Relaxed structures from a DFT study of interstitial Na at the Si core of the 30° Shockley partial in SiC (F-43m)

They can include metastable forms and reference structures, such as a clean host or a free molecule. Learned potentials proposed many of the starting structures, and made any amorphous part.

The defect in the perfect supercell (C288NaSi288, charge +3), relaxed in r2SCAN:
577
Lattice="16.0065 -15.0911 0 16.0065 15.0911 0 0 0 12.3218" pbc="T T T"
C 15.997 -13.208 0.001
Si 17.771 -12.582 0.003
C 12.444 -10.69 0.001
C 17.757 -10.694 0.007
Si 14.22 -10.061 0
Si 19.515 -10.06 0.026
C 8.892 -8.174 0.001
C 14.224 -8.176 0
C 19.55 -8.176 0.003
Si 10.67 -7.546 -0.001
Si 16.001 -7.545 0
Si 21.325 -7.534 0.01
C 10.671 -5.661 0
C 16.005 -5.66 0
C 21.338 -5.648 0.004
Si 7.116 -5.031 0
Si 12.45 -5.033 -0.001
Si 17.782 -5.029 0
Si 23.103 -4.986 0.027
C 7.115 -3.146 0.001
C 12.451 -3.147 0
C 17.784 -3.144 0
C 23.114 -3.117 0.008
C 28.457 -3.14 0.001
Si 3.557 -2.519 0
Si 8.895 -2.52 0
Si 14.23 -2.518 -0.001
Si 19.561 -2.511 0.001
Si 24.899 -2.5 0.004
C 3.554 -0.633 0.001
C 8.895 -0.633 0.001
C 14.23 -0.631 0
C 19.563 -0.626 0.001
C 24.897 -0.62 0.002
C 30.232 -0.629 0.001
Si 5.333 -0.01 0
Si 10.676 -0.012 0.002
Si 16.009 -0.001 0
Si 21.34 0.007 0.001
Si 26.676 0.006 0.001
C 5.327 1.879 -0.001
C 10.678 1.876 0.006
C 16.009 1.885 0
C 21.341 1.891 0.001
C 26.675 1.889 0.001
Si 7.11 2.495 0.006
Si 12.459 2.509 0.003
Si 17.788 2.515 0
Si 23.119 2.519 0
Si 28.452 2.517 0
C 7.097 4.379 0.027
C 12.461 4.398 0.007
C 17.789 4.402 0.001
C 23.12 4.403 0.001
Si 14.241 5.03 0.002
Si 19.567 5.032 0
Si 24.898 5.032 0
C 8.909 6.939 0.026
C 14.233 6.916 0.002
C 19.566 6.917 0.002
Si 16.012 7.546 0.001
Si 21.344 7.546 0
Si 10.689 7.556 0.007
C 10.674 9.442 0
C 16.009 9.431 0.002
C 21.343 9.432 0.001
Si 12.457 10.067 0.001
Si 17.787 10.06 0
C 17.785 11.945 0.001
Si 14.229 12.577 0.001
Si 16.002 15.088 0
Si 9 4.955 0.179
Si 15.11 -12.577 1.541
C 15.105 -10.691 1.543
C 20.44 -10.691 1.542
Si 11.556 -10.06 1.54
Si 16.878 -10.061 1.547
C 11.558 -8.175 1.541
C 16.888 -8.175 1.542
C 22.228 -8.173 1.542
Si 8.004 -7.545 1.54
Si 13.336 -7.547 1.54
Si 18.664 -7.543 1.545
C 8.004 -5.66 1.541
C 13.338 -5.662 1.54
C 18.671 -5.658 1.541
C 24.006 -5.648 1.543
Si 9.783 -5.032 1.54
Si 15.116 -5.031 1.54
Si 20.446 -5.022 1.546
Si 25.789 -5.022 1.543
C 4.447 -3.145 1.542
C 9.784 -3.147 1.541
C 15.118 -3.146 1.54
C 20.449 -3.138 1.543
C 25.787 -3.139 1.542
Si 6.226 -2.518 1.54
Si 11.564 -2.522 1.54
Si 16.895 -2.515 1.54
Si 22.224 -2.499 1.548
Si 27.567 -2.512 1.541
C 0.887 -0.63 1.541
C 6.225 -0.631 1.541
C 11.565 -0.637 1.541
C 16.897 -0.629 1.54
C 22.227 -0.619 1.544
C 27.564 -0.628 1.542
Si 2.665 -0.003 1.54
Si 8.007 -0.011 1.542
Si 13.344 -0.006 1.54
Si 18.674 0.002 1.54
Si 24.007 0.007 1.542
Si 29.342 0 1.54
C 2.662 1.885 1.541
C 8.01 1.878 1.546
C 13.345 1.882 1.542
C 18.676 1.888 1.541
C 24.007 1.89 1.542
C 29.34 1.886 1.542
Si 4.439 2.511 1.542
Si 15.125 2.513 1.541
Si 20.453 2.519 1.541
Si 25.786 2.518 1.54
C 15.126 4.4 1.542
C 20.455 4.404 1.541
C 25.785 4.402 1.541
Si 16.904 5.03 1.541
Si 22.232 5.032 1.54
C 11.571 6.913 1.547
C 16.9 6.917 1.542
C 22.232 6.918 1.542
Si 13.351 7.547 1.543
Si 18.678 7.546 1.541
C 13.341 9.432 1.542
C 18.677 9.432 1.542
Si 15.121 10.061 1.541
Si 20.455 10.06 1.54
C 15.118 11.947 1.542
Si 16.896 12.575 1.54
Si 24.007 -7.534 1.555
Si 9.8 2.469 1.562
C 9.844 4.357 1.634
Si 6.212 5.029 1.556
Si 11.61 5.029 1.562
C 16.002 -13.206 3.081
Si 17.779 -12.577 3.081
C 12.443 -10.69 3.082
C 17.777 -10.69 3.082
Si 14.219 -10.061 3.082
Si 19.553 -10.059 3.085
C 8.892 -8.175 3.081
C 14.223 -8.175 3.081
C 19.558 -8.173 3.082
Si 10.67 -7.546 3.08
Si 16 -7.545 3.081
Si 21.336 -7.542 3.082
C 10.671 -5.662 3.081
C 16.004 -5.659 3.081
C 21.338 -5.656 3.082
Si 7.116 -5.031 3.08
Si 12.45 -5.034 3.079
Si 17.781 -5.028 3.081
Si 23.115 -5.021 3.085
C 7.116 -3.146 3.081
C 12.452 -3.15 3.08
C 17.783 -3.143 3.081
C 23.116 -3.138 3.083
C 28.455 -3.144 3.082
Si 3.558 -2.516 3.08
Si 8.896 -2.521 3.081
Si 14.23 -2.519 3.08
Si 19.56 -2.511 3.082
Si 24.896 -2.51 3.082
C 3.557 -0.629 3.081
C 8.897 -0.636 3.082
C 14.232 -0.633 3.08
C 19.561 -0.626 3.082
C 24.896 -0.626 3.082
C 30.232 -0.629 3.081
Si 5.336 -0.002 3.081
Si 10.68 -0.019 3.085
Si 16.01 -0.002 3.08
Si 21.339 0.007 3.083
Si 26.675 0.002 3.081
C 5.336 1.887 3.08
C 10.687 1.865 3.092
C 16.012 1.884 3.081
C 21.34 1.891 3.082
C 26.674 1.887 3.082
Si 7.116 2.51 3.083
Si 12.465 2.505 3.085
Si 17.79 2.516 3.08
Si 23.119 2.519 3.081
Si 28.451 2.515 3.08
C 7.117 4.4 3.086
C 12.476 4.394 3.093
C 17.792 4.402 3.081
C 23.119 4.403 3.082
Si 8.894 5.029 3.117
Si 14.249 5.028 3.086
Si 19.568 5.032 3.08
Si 24.897 5.032 3.08
C 8.895 6.914 3.086
C 14.236 6.915 3.083
C 19.567 6.918 3.082
Si 10.676 7.546 3.084
Si 16.014 7.546 3.082
Si 21.345 7.547 3.08
C 10.671 9.431 3.081
C 16.009 9.432 3.082
C 21.344 9.432 3.082
Si 12.451 10.062 3.081
Si 17.788 10.061 3.081
C 17.786 11.947 3.082
Si 14.227 12.576 3.081
Si 16.004 15.09 3.08
Si 15.112 -12.576 4.62
C 15.11 -10.69 4.621
C 20.449 -10.689 4.621
Si 11.555 -10.061 4.62
Si 16.887 -10.06 4.62
C 11.557 -8.176 4.621
C 16.89 -8.174 4.621
C 22.228 -8.173 4.621
Si 8.004 -7.545 4.62
Si 13.335 -7.546 4.62
Si 18.668 -7.543 4.62
Si 24.006 -7.542 4.621
C 8.004 -5.66 4.622
C 13.338 -5.662 4.621
C 18.67 -5.658 4.621
C 24.008 -5.657 4.621
Si 9.783 -5.034 4.62
Si 15.115 -5.031 4.62
Si 20.447 -5.026 4.621
Si 25.788 -5.028 4.621
C 4.448 -3.144 4.622
C 9.785 -3.149 4.621
C 15.117 -3.146 4.621
C 20.449 -3.141 4.621
C 25.786 -3.143 4.622
Si 6.227 -2.517 4.62
Si 11.565 -2.526 4.62
Si 16.895 -2.515 4.621
Si 22.227 -2.508 4.621
Si 27.565 -2.514 4.621
C 0.888 -0.629 4.621
C 6.226 -0.629 4.621
C 11.569 -0.644 4.621
C 16.896 -0.629 4.621
C 22.228 -0.624 4.622
C 27.564 -0.629 4.622
Si 2.667 -0.001 4.62
Si 8.007 -0.007 4.62
Si 13.347 -0.009 4.621
Si 18.674 0.002 4.621
Si 24.007 0.004 4.621
Si 29.342 0 4.62
C 2.666 1.887 4.621
C 8.008 1.882 4.621
C 13.351 1.878 4.622
C 18.675 1.888 4.622
C 24.007 1.888 4.622
C 29.341 1.886 4.621
Si 4.444 2.514 4.62
Si 9.79 2.5 4.621
Si 15.129 2.511 4.621
Si 20.453 2.52 4.621
Si 25.785 2.517 4.62
C 9.796 4.391 4.621
C 15.135 4.399 4.622
C 20.454 4.404 4.622
C 25.785 4.401 4.622
Si 6.22 5.032 4.621
Si 11.577 5.028 4.621
Si 16.909 5.03 4.621
Si 22.232 5.033 4.621
C 11.566 6.914 4.622
C 16.902 6.917 4.622
C 22.232 6.918 4.622
Si 13.347 7.545 4.621
Si 18.68 7.547 4.621
C 13.34 9.431 4.622
C 18.677 9.433 4.622
Si 15.12 10.061 4.621
Si 20.455 10.061 4.621
C 15.117 11.947 4.622
Si 16.896 12.576 4.62
C 10.687 1.865 6.15
Si 8.893 5.029 6.125
C 16.002 -13.206 6.161
Si 17.779 -12.577 6.159
C 12.443 -10.691 6.161
C 17.777 -10.69 6.159
Si 14.219 -10.061 6.158
Si 19.553 -10.059 6.156
C 8.892 -8.175 6.162
C 14.223 -8.175 6.161
C 19.558 -8.173 6.16
Si 10.67 -7.546 6.16
Si 16 -7.545 6.159
Si 21.336 -7.542 6.159
C 10.671 -5.662 6.162
C 16.004 -5.659 6.161
C 21.338 -5.656 6.16
Si 7.116 -5.031 6.16
Si 12.45 -5.034 6.161
Si 17.781 -5.029 6.16
Si 23.115 -5.022 6.157
C 7.116 -3.146 6.161
C 12.452 -3.15 6.162
C 17.783 -3.143 6.161
C 23.116 -3.138 6.16
C 28.455 -3.144 6.162
Si 3.558 -2.516 6.16
Si 8.896 -2.521 6.16
Si 14.23 -2.519 6.161
Si 19.56 -2.511 6.16
Si 24.896 -2.511 6.16
C 3.557 -0.629 6.161
C 8.897 -0.635 6.16
C 14.232 -0.633 6.162
C 19.562 -0.626 6.161
C 24.896 -0.626 6.161
C 30.232 -0.63 6.162
Si 5.336 -0.002 6.16
Si 10.68 -0.019 6.156
Si 16.01 -0.002 6.162
Si 21.339 0.007 6.159
Si 26.674 0.002 6.16
C 5.336 1.886 6.162
C 16.012 1.885 6.163
C 21.34 1.891 6.161
C 26.674 1.886 6.161
Si 7.115 2.51 6.158
Si 12.465 2.505 6.157
Si 17.79 2.516 6.162
Si 23.119 2.519 6.16
Si 28.451 2.515 6.16
C 7.117 4.4 6.156
C 12.475 4.394 6.15
C 17.792 4.402 6.163
C 23.119 4.403 6.162
Si 14.249 5.028 6.157
Si 19.568 5.032 6.162
Si 24.897 5.032 6.16
C 8.895 6.914 6.156
C 14.236 6.915 6.161
C 19.567 6.918 6.163
Si 10.677 7.546 6.158
Si 16.014 7.546 6.161
Si 21.345 7.547 6.161
C 10.671 9.431 6.162
C 16.009 9.432 6.162
C 21.344 9.432 6.162
Si 12.451 10.062 6.161
Si 17.788 10.061 6.161
C 17.786 11.947 6.162
Si 14.227 12.576 6.161
Si 16.004 15.09 6.16
C 9.844 4.357 7.608
Si 15.11 -12.577 7.699
C 15.105 -10.691 7.698
C 20.44 -10.691 7.699
Si 11.556 -10.06 7.7
Si 16.878 -10.061 7.693
C 11.558 -8.175 7.702
C 16.888 -8.175 7.699
C 22.228 -8.173 7.701
Si 8.004 -7.545 7.701
Si 13.336 -7.546 7.7
Si 18.664 -7.543 7.696
Si 24.007 -7.534 7.686
C 8.004 -5.66 7.702
C 13.338 -5.662 7.702
C 18.671 -5.658 7.701
C 24.006 -5.648 7.7
Si 9.783 -5.033 7.701
Si 15.116 -5.031 7.701
Si 20.446 -5.022 7.696
Si 25.789 -5.022 7.699
C 4.447 -3.145 7.702
C 9.784 -3.147 7.702
C 15.117 -3.146 7.702
C 20.449 -3.138 7.7
C 25.787 -3.139 7.702
Si 6.226 -2.518 7.7
Si 11.564 -2.522 7.701
Si 16.895 -2.515 7.702
Si 22.224 -2.499 7.694
Si 27.567 -2.512 7.701
C 0.887 -0.63 7.702
C 6.225 -0.631 7.701
C 11.565 -0.636 7.701
C 16.897 -0.629 7.702
C 22.227 -0.619 7.699
C 27.564 -0.628 7.702
Si 2.665 -0.003 7.7
Si 8.007 -0.011 7.699
Si 13.344 -0.006 7.701
Si 18.674 0.002 7.701
Si 24.007 0.007 7.699
Si 29.342 0 7.7
C 2.662 1.885 7.701
C 8.01 1.878 7.696
C 13.345 1.882 7.701
C 18.676 1.888 7.703
C 24.007 1.89 7.702
C 29.34 1.886 7.701
Si 4.439 2.511 7.699
Si 9.8 2.469 7.68
Si 15.125 2.513 7.702
Si 20.453 2.518 7.701
Si 25.785 2.518 7.7
C 15.126 4.4 7.702
C 20.455 4.403 7.703
C 25.785 4.402 7.702
Si 6.212 5.029 7.686
Si 11.61 5.029 7.681
Si 16.904 5.03 7.702
Si 22.232 5.032 7.701
C 11.57 6.913 7.697
C 16.9 6.917 7.703
C 22.232 6.918 7.702
Si 13.351 7.546 7.699
Si 18.678 7.546 7.702
C 13.341 9.432 7.702
C 18.677 9.432 7.702
Si 15.121 10.061 7.701
Si 20.455 10.06 7.701
C 15.118 11.947 7.702
Si 16.896 12.575 7.701
Si 9 4.954 9.063
C 15.997 -13.208 9.241
Si 17.771 -12.582 9.237
C 12.444 -10.69 9.242
C 17.757 -10.694 9.234
Si 14.22 -10.061 9.24
Si 19.515 -10.06 9.215
C 8.892 -8.174 9.242
C 14.224 -8.176 9.241
C 19.55 -8.176 9.238
Si 10.67 -7.546 9.241
Si 16.001 -7.545 9.24
Si 21.325 -7.534 9.232
C 10.671 -5.661 9.242
C 16.005 -5.66 9.242
C 21.338 -5.648 9.239
Si 7.116 -5.031 9.241
Si 12.45 -5.033 9.241
Si 17.782 -5.029 9.241
Si 23.103 -4.986 9.216
C 7.115 -3.146 9.242
C 12.451 -3.147 9.242
C 17.784 -3.144 9.242
C 23.114 -3.117 9.235
C 28.457 -3.14 9.242
Si 3.557 -2.519 9.241
Si 8.895 -2.52 9.241
Si 14.23 -2.518 9.242
Si 19.561 -2.511 9.241
Si 24.899 -2.5 9.238
C 3.554 -0.633 9.242
C 8.895 -0.633 9.241
C 14.23 -0.631 9.242
C 19.563 -0.626 9.242
C 24.897 -0.62 9.241
C 30.232 -0.629 9.242
Si 5.333 -0.01 9.241
Si 10.676 -0.012 9.24
Si 16.009 -0.001 9.242
Si 21.34 0.007 9.241
Si 26.676 0.006 9.241
C 5.327 1.879 9.242
C 10.678 1.877 9.236
C 16.009 1.885 9.243
C 21.341 1.891 9.242
C 26.674 1.889 9.242
Si 7.11 2.495 9.235
Si 12.459 2.509 9.239
Si 17.788 2.515 9.242
Si 23.119 2.519 9.241
Si 28.452 2.517 9.24
C 7.097 4.378 9.216
C 12.461 4.398 9.237
C 17.789 4.402 9.243
C 23.12 4.403 9.243
Si 14.242 5.03 9.241
Si 19.567 5.032 9.242
Si 24.898 5.032 9.241
C 8.908 6.939 9.216
C 14.233 6.916 9.242
C 19.566 6.917 9.243
Si 16.012 7.545 9.242
Si 21.344 7.546 9.241
Si 10.689 7.556 9.235
C 10.674 9.442 9.243
C 16.009 9.431 9.243
C 21.343 9.432 9.242
Si 12.457 10.067 9.241
Si 17.787 10.06 9.241
C 17.785 11.945 9.242
Si 14.229 12.577 9.241
Si 16.002 15.088 9.24
Si 15.11 -12.577 10.781
C 15.107 -10.691 10.782
C 20.332 -10.732 10.782
Si 11.557 -10.06 10.781
Si 16.878 -10.061 10.781
C 11.559 -8.175 10.782
C 16.889 -8.175 10.782
C 22.197 -8.151 10.782
Si 8.004 -7.545 10.781
Si 13.336 -7.546 10.781
Si 18.664 -7.544 10.781
Si 24.01 -7.319 10.782
C 8.004 -5.66 10.783
C 13.338 -5.661 10.782
C 18.672 -5.659 10.782
C 24.008 -5.533 10.782
Si 9.783 -5.032 10.781
Si 15.116 -5.031 10.781
Si 20.447 -5.022 10.782
Si 25.819 -4.986 10.782
C 4.447 -3.146 10.783
C 9.783 -3.147 10.782
C 15.118 -3.145 10.782
C 20.451 -3.138 10.782
C 25.795 -3.118 10.783
Si 6.226 -2.519 10.781
Si 11.563 -2.52 10.781
Si 16.896 -2.515 10.782
Si 22.225 -2.499 10.782
Si 27.574 -2.501 10.782
C 0.882 -0.635 10.782
C 6.225 -0.632 10.782
C 11.563 -0.633 10.782
C 16.897 -0.629 10.782
C 22.228 -0.619 10.783
C 27.567 -0.621 10.783
Si 2.657 -0.014 10.781
Si 8.005 -0.007 10.781
Si 13.343 -0.004 10.782
Si 18.675 0.002 10.782
Si 24.008 0.008 10.782
Si 29.344 0.004 10.781
C 2.645 1.869 10.782
C 8.004 1.882 10.782
C 13.342 1.884 10.782
C 18.675 1.887 10.783
C 24.008 1.891 10.783
C 29.341 1.888 10.782
Si 4.415 2.471 10.781
Si 9.792 2.494 10.782
Si 15.122 2.513 10.782
Si 20.453 2.518 10.782
Si 25.786 2.518 10.781
C 9.813 4.379 10.782
C 15.123 4.4 10.783
C 20.454 4.403 10.783
C 25.786 4.403 10.783
Si 6.01 4.955 10.782
Si 11.584 5.027 10.782
Si 16.902 5.03 10.782
Si 22.232 5.032 10.782
Na 7.999 5.662 10.782
C 11.564 6.916 10.783
C 16.899 6.916 10.783
C 22.232 6.917 10.783
Si 13.346 7.546 10.782
Si 18.678 7.546 10.782
C 13.341 9.432 10.783
C 18.676 9.431 10.783
Si 15.12 10.06 10.782
Si 20.455 10.06 10.782
C 15.116 11.945 10.783
Si 16.894 12.572 10.781
